Computed values

crystal & symmetry & theory & calculated bandgap energy [eV] \\
\hline
HgCs2I & Cmcm & HISS & 0.00 \\